- MgCoSnO4 [Imma]: r2SCAN+U bulk over shear modulus 2.34, longitudinal sound speed 6.67 km/s, transverse sound speed 3.48 km/s, mean sound speed 3.90 km/s, Debye temperature 511 K, minimum lattice thermal conductivity 1.5 W/(m K)
- NbY₅N₆ [C2/m]: DFT-r2SCAN (remark: metallic, and in good metals electrons carry most of the heat) bulk over shear modulus 1.36, longitudinal sound speed 7.75 km/s, transverse sound speed 4.72 km/s, mean sound speed 5.21 km/s, Debye temperature 648 K, minimum lattice thermal conductivity 1.7 W/(m K)
- In₂AuCuPd₂Zr₂ [P-4m2]: DFT-r2SCAN (remark: metallic, and in good metals electrons carry most of the heat) bulk over shear modulus 3.95, longitudinal sound speed 4.30 km/s, transverse sound speed 1.87 km/s, mean sound speed 2.11 km/s, Debye temperature 241 K, minimum lattice thermal conductivity 0.66 W/(m K)
- GdLu3S6 [P21/m]: DFT-r2SCAN bulk over shear modulus 2.03, longitudinal sound speed 4.50 km/s, transverse sound speed 2.45 km/s, mean sound speed 2.74 km/s, Debye temperature 290 K, minimum lattice thermal conductivity 0.66 W/(m K)
- GeSe₂F₅ [C2/m]: r2SCAN+rVV10 (remark: metallic, and in good metals electrons carry most of the heat) bulk over shear modulus 2.02, longitudinal sound speed 3.60 km/s, transverse sound speed 1.96 km/s, mean sound speed 2.19 km/s, Debye temperature 259 K, minimum lattice thermal conductivity 0.66 W/(m K)
- CaCu4Si2 [Cmmm]: DFT-r2SCAN (remark: metallic, and in good metals electrons carry most of the heat) bulk over shear modulus 1.95, longitudinal sound speed 5.71 km/s, transverse sound speed 3.15 km/s, mean sound speed 3.51 km/s, Debye temperature 426 K, minimum lattice thermal conductivity 1.1 W/(m K)
- Sc₄C₂S [Cmcm]: DFT-r2SCAN (remark: metallic, and in good metals electrons carry most of the heat) bulk over shear modulus 1.48, longitudinal sound speed 7.95 km/s, transverse sound speed 4.74 km/s, mean sound speed 5.25 km/s, Debye temperature 626 K, minimum lattice thermal conductivity 1.6 W/(m K)
- C₉H₁₂Cl₂N₄ [P-1]: r2SCAN+rVV10 bulk over shear modulus 3.10, longitudinal sound speed 3.66 km/s, transverse sound speed 1.74 km/s, mean sound speed 1.96 km/s, Debye temperature 272 K, minimum lattice thermal conductivity 0.87 W/(m K)